Computed values

| crystal | symmetry | system | method | remark | result |
|---|---|---|---|---|---|
| SnSSe-over-ZrS2 heterostructure (Se-Sn-S upward) with a top-layer displacement of 5/12 along the long cell diagonal relative to AbC CaB stacking | - | strain-matched to a common lattice, stacking letters run upward with anion sites capitalized, AbC AbC falls at 1/3 | r2SCAN+rVV10 | not checked against measurements | total energy relative to the AbC AbC-stacked bilayer 8.98 meV per unit cell; interlayer spacing d (between the facing atomic planes) 3.159 Å; change in electrostatic potential from the bottom vacuum to the top vacuum -264.7 mV |
| amorphous In-Ga-Zn oxide (In:Ga:Zn = 3:2:1) | - | Ga atom (neighbours O at 1.83, 1.88 and 1.89 Å; H at 1.58 Å; nearest metal In at 3.07 Å; 1.58 Å from the defect) at an O vacancy holding two H (charge 0; as two H on metals; the missing O was bonded to 2 In and 2 Ga; nearest metals Ga at 1.6 Å, Ga at 1.9 Å, In at 2.9 Å, In at 3.4 Å and In at 3.5 Å) | r2SCAN | not checked against measurements; a learned potential made the glass; includes a lasting rearrangement of the glass; with the core hole its sign may differ | initial-state ΔBE(Ga 1s) vs. the Ga mean in the defect-free film 0.33 eV; Ga 1s binding energy shift in the initial-state approximation, relative to the same atom without the defect 0.07 eV |
| hydroxylated α-Al2O3(0001), with 15.3 bridging OH per nm² | - | gain peak (mostly the O-H stretch of hydrogen-bonded OH bonded to two Al; the lower in wavenumber of 2 such) in the infrared difference spectrum (after less before, reacting groups only, field normal to the surface, 20 cm-1 line width) of the step O-H* + Si(nPr)Cl3 → O-Si(nPr)Cl2* + HCl, 1.4 nm² cell | r2SCAN+rVV10 | not checked against measurements; the product may have lower forms | IR intensity increase ΔI per cell, as one line of the same peak height 88 km/mol |
| extra Ag atom in organosilicate glass (SiCOH) with CH2 as a quarter of its bridges | - | total charge +1, E_F halfway between the band edges, sample mean over cells with the metal at each cell's lowest-energy site | r2SCAN | not checked against measurements; the glass is a bond-switching model | E_sol (ref. bulk Ag) 2.22 eV; solution energy with a gas-phase Ag atom as reference -0.65 eV |
| gaseous InAsC12H28 in the saturated vapor over solid In2(C8H18As)2(Et)4 (C8H18As has SMILES CC(C)(C)[As-]C(C)(C)C) | - | molecular solid, P2/c, 2 f.u. per primitive cell | rev-vdW-DF2 | this method missed its lab check on differences between like compounds; melting and decomposition are ignored; this method overstates metal-organics' vapor pressures, on average over tenfold; this functional's sublimation energies depend on the pseudopotentials | mole fraction x at the 1 Torr vapor-pressure temperature 0.081 |
| cubic BAs | - | H at an interstitial site paired with Be substituting for B, charge 0, Cs symmetry, local vibrational mode: the 2nd highest of 5, mainly a stretch of As-H | PBEsol at r2SCAN's lattice | - | harmonic wavenumber for a supercell of 64 lattice sites with single-k-point sampling 1114 1/cm |
| the reaction Al(EtCp)Cl* → AlCl* + (EtCp)* on Al-terminated NiAl(100) | - | - | harmonic transition-state theory on r2SCAN+rVV10//rev-vdW-DF2 | the same calculation in rev-vdW-DF2 missed its lab check on barriers; the barrier may be far too high, as the path may not begin at the reactant's lowest pose; no saddle, as the path falls straight to the products | common logarithm of the rate constant of the back reaction in s⁻¹ per site, at 300 °C and unit coverages -0.1 |
| hydrolytic cleavage of the Si-O linkage of Si(CF3)(OH)2-OSiH3 by water, assisted by H3PO4(aq) (cluster model, low-k film or silane monolayer) | - | extra explicit waters: 3, etchant: 1 M, mechanism: associative | ωB97M-V/SMD//B3LYP-D4 | this method missed its lab check | ΔE(IM3, adduct) relative to separated reactants -31.8 kJ mol⁻¹; electronic energy of TS4 (Si–O bond cleavage) relative to the separated reactants -26.1 kJ mol⁻¹; electronic energy of the post-reaction complex with respect to the separated reactants -37.8 kJ mol⁻¹ |
| amorphous In-Ga-O with In:Ga = 1:2 | - | In atom (bonded to 6 O at 2.03 to 2.52 Å), defect-free quenched configuration #7 | HSE06 on r2SCAN geometries | such values missed their lab check, which had only other elements; a learned potential made the glass | quadrupole coupling constant C_Q of ¹¹⁵In -317 MHz |
| SnS-type single-layer SnGeSSe (top sublayer Ge + S, bottom sublayer Sn + Se) | - | PE phase, fixed FE cell | r2SCAN+rVV10 | not checked against measurements | relative energy (polar phase set to zero) 603.44 meV per 4-atom cell |
| bare hex-La2O3(0001) | - | ordered monolayer of the amine C12H27N (R-NH2 → RNH2*, R = dodecyl) | rev-vdW-DF2 | this kind of calculation missed its lab check | surface density that minimises the energy per adsorbed molecule (2.99, 3.74 and 4.99 compared) 3.74 molecules/nm² |
| clean (101) face of TiO2 in the anatase structure | - | C atom (bonded to 3 H and C; one of 4 alike) of intact adsorbed SiH3(NiPr2), surface coverage 0.86 nm⁻² | r2SCAN ΔSCF on r2SCAN+rVV10 geometries | not checked against measurements | BE(C 1s) − BE(C 1s, C bonded to 3 H and C in SiH3(NiPr2) gas) -0.19 eV; initial-state contribution to the C 1s core-level shift relative to C bonded to 3 H and C in gas-phase SiH3(NiPr2) 0.58 eV; C 1s BE shift due to final-state effects (ref. C bound to 3 H and C in SiH3(NiPr2) vapour) -0.77 eV |
| bare zinc-blende ZnS(110) | - | etch step COF2(g) → COF (on 1 S) + F (on 1 Zn) (COF2 breaking its C-F bond), 1.22 nm² cell | rev-vdW-DF2//r2SCAN+rVV10 | not checked against measurements | pre-reaction adsorption energy, negative for a bound state -0.41 eV; ΔE_rxn (separated reactants → product) 0.01 eV |
| monoclinic Ga2O3 | - | H at an interstitial site paired with Fe substituting for Ga, Ga sublattice position coordinated by 6 O atoms, mean separation 2.00 Å, total spin magnetization 5 μB (charge state +1), 4 μB (charge state 0), metastable state of the +1 defect | DD-r2SCAN | the host also self-traps holes; such values missed their lab check | PL FWHM (0 K, hole capture, initial charge 0) 0.56 eV |
| amorphous Ga-Zn-O with Ga:Zn = 2:1 | - | Ga atom (bonded to 4 O; 1.71 Å from the defect) at an O vacancy (charge +2; the missing O was bonded to 3 Ga; nearest metals Ga at 1.7 Å, Ga at 1.9 Å, Ga at 2.5 Å, Ga at 3.3 Å and Zn at 3.3 Å) | r2SCAN | such values missed their lab check; a learned potential made the glass; includes a lasting rearrangement of the glass | ⁷¹Ga quadrupole coupling C_Q (eQV_zz/h) 17.3 MHz; η (EFG) 0.68 |
| BF3 adsorbed on aminated monoclinic HfO2(001), with 3.8 bridging NH2 and 3.8 bridging OH per nm² | - | coverage 0.95 per nm², intact | HSE06-D3//r2SCAN+rVV10 | not checked against measurements; the surface is metastable, as it has a lower form | ΔE_ads (negative means binding) -1.60 eV |
| Ir(111) (clean) | - | band of the antisymmetric deformation of CH3 bonded to Ir (2 modes per cell) at the reacting site before the step Me* + H* → CH4 (earlier: CH4 dissociates at a bond to H), 1.0 nm² per periodic cell | rev-vdW-DF2 | such values missed their lab check in r2SCAN+rVV10 | harmonic freq. (intensity-weighted avg.) 1378 1/cm |
| amorphous In-Ga-Zn oxide (In:Ga:Zn = 3:1:1) | - | O atom (neighbours Ga at 1.86 Å (which has 4 O), Ga at 2.09 Å (4 O), In at 2.17 Å (6 O), In at 2.33 Å (6 O); 2.36 Å from the defect) at an O vacancy (charge 0; the missing O was bonded to 1 In and 2 Ga; nearest metals In at 1.5 Å, Ga at 1.6 Å, Ga at 2.4 Å, Zn at 2.7 Å and In at 3.4 Å) | LAK on r2SCAN geometries | such values missed their lab check; a learned potential made the glass | ¹⁷O quadrupolar coupling constant C_Q -2.09 MHz; η (EFG) 0.50 |
| Si | Fd-3m | interstitial K at the perfect 60° dislocation, Burgers vector 1/2⟨110⟩, line along ⟨110⟩, glide plane (111), core structure: glide set, with a 5/7 ring and its core atoms paired along the line, one defect per 15.4 Å of line | HSE06 on r2SCAN geometries | the same calculation in r2SCAN missed its lab check | dislocation binding energy of the defect with charge +1, positive if attractive 4.37 eV |
| AlN | No. 186 | ordered C-for-Al substitution (1 per 8 Al sites), wurtzite structure, neutral Al7CN8 supercell, space group Cm, uniaxial tension along [0001], all other stress components relaxed | r2SCAN | not checked against measurements; the cell distorts with no load, and only one orientation of that was followed; earlier instabilities weren't tested | tensile σ_ideal (first true-stress peak) 32.9 GPa; engineering strain corresponding to the ideal tensile strength 12.5 %; relative change in ideal tensile strength (ITS) compared with the undoped material -23.0 % |
| alpha-quartz SiO2 | P3221 | Sc on Si's site, with the pure elements as reservoirs | HSE06 | a hybrid suits this metal reservoir poorly; not checked against measurements | charge-state +1 formation energy (E_F at the VB maximum) 1.50 eV |
| wurtzite ZnO | - | H at an interstitial site paired with F substituting for O, spin-polarized, total moment 1 μB at charge state +1 and 0 μB at charge state 0 | r2SCAN | one charge is never the lowest (negative U); the pair isn't bound at some charges; one vibration describes it poorly; such values missed their lab check | effective phonon energy at charge +1, +1/0 configuration coordinate 22 meV; Huang–Rhys factor for lattice relaxation after the charge-state change +1 → 0, evaluated in charge state 0 34; effective phonon energy at charge 0, +1/0 configuration coordinate 18 meV |
| amorphous In-Zn oxide (In:Zn = 1:2) | - | In atom (bonded to 6 O; 3.79 Å from the defect) at interstitial H (charge +1; as a hydroxyl; nearest metals Zn at 2.4 Å, Zn at 2.5 Å, Zn at 2.5 Å, In at 2.6 Å and Zn at 2.6 Å) | r2SCAN | such values missed their lab check, which had only other elements; a learned potential made the glass; the sign means little, as η is near 1 | quadrupole coupling constant C_Q of ¹¹⁵In 100 MHz; η (EFG) 0.97 |
| the reactant complex of the gas-phase reaction HfCp2Cl2 + SiH(OSiH3)3 → HfHCpCl2 + Si(OSiH3)3(cyclo[CHCHCHCHCH]) | - | singlet; second reactant: a molecular model of a hydride; surface modeled: silica | ωB97M-V//ωB97X-D3(BJ) | not checked against measurements | enthalpy relative to the separated reactants at 298 K -29.9 kJ mol⁻¹ |
| clean RuAl(110) surface | - | ordered monolayer of the thiol C11H22S (R-SH → RS* + ½ H2, R = undec-10-enyl), 3.19 molecules per square nanometre, with 2 in the computational cell | rev-vdW-DF2 | r2SCAN+rVV10's magnetism here may be an artefact | N_gauche in the tails 0 per cell; mean molecule–substrate bond count 2 per molecule; average S(molecule)–Ru(surface) bond distance 2.33 Å |
| ZrSiO4 in non-crystalline form | - | one Ar atom, site of lowest insertion energy in one supercell, nearest atom of the unperturbed glass 2.8 Å from its center, tightest contact Ar–O 2.91 Å | PBE0-D3(BJ) on r2SCAN+rVV10 geometries | not checked against measurements; a learned potential made the glass | solution energy (relative to the free gas, negative if bound) -0.07 eV |
| TiSi2 | No. 63 | Be substituting for Ti | PBEsol on r2SCAN geometries | not checked against measurements | dissolution energy of Be with elemental bulk Be and Ti as reference states 3.87 eV |
| zinc-blende GaAs | No. 216 | O substituting for As paired with Mg substituting for Ga, charge -2, Cs symmetry, local vibrational mode: the 3rd highest of 3 | r2SCAN | - | ν_harm 315 1/cm; harmonic wavenumber for a supercell of 64 lattice sites with single-k-point sampling 314 1/cm; ¹⁸O-labelled mode wavenumber in the harmonic approximation (label replacing the ¹⁶O of the defect) 314 1/cm; ω_harm (²⁶Mg substituted for ²⁴Mg at the defect Mg) 310 1/cm |
| interstitial H near the interface of Al2O3 on cation-terminated In0.5Ga0.5As(001) | - | 0.4 Å into the amorphous Al2O3 from interface 1, the upper cation-terminated (001) face of In0.5Ga0.5As against Al2O3, bonded to 1 O at charge +1, bonded to 1 In at charge -1 | TASK | one site in one model; one charge is only metastable; the H stays a proton, with its electrons on the stack's own atoms; a charge may be bound only by the small cell; the same calculation in HSE06 missed its lab check | (+1/0) charge transition level above the VBM of In0.5Ga0.5As 1.33 eV |
| the aqueous conversion of [Pb(C2H7NO)(OH)]⁺ (distorted trigonal pyramidal, singlet, ligand bound by 1 alcohol OH and 1 amine N, protonated at coordinated alcohol O) to [Pb(C2H7NO)(OH)(H2O)]⁺ (trigonal pyramidal, singlet, ligand bound by 1 amine N, protonated at alcohol O) | - | balanced by liquid water; ligand, in any protonation state: ethanolamine | ωB97M-V/SMD//B3LYP-D4 with no outer waters | not checked against measurements | standard free energy change ΔG° at 25 °C 8.1 kJ mol⁻¹ |
| unmodified aluminum (111) | - | ordered monolayer of the phosphonic acid C4H11O3P (R-PO(OH)2 → RPO3* + H2, R = butyl), 4.15 molecules per square nanometre, with 2 in the computational cell | rev-vdW-DF2 | - | N_gauche in the tails 0 per cell; mean molecule–substrate bond count 3 per molecule; average O(molecule)–Al(surface) bond distance 1.86 Å |
| Ge-I | - | substitutional N paired with substitutional C, spin-polarized, total moment 1 μB at charge state 0 and 0 μB at charge state -1 | HISS + one-dimensional multiphonon theory with HSE06 coupling | other routes probably dominate; such values missed their lab check badly, and real capture can be far faster | electron-capture cross section of the 0 charge state at room temperature, direct multiphonon process 1.6e-16 cm² |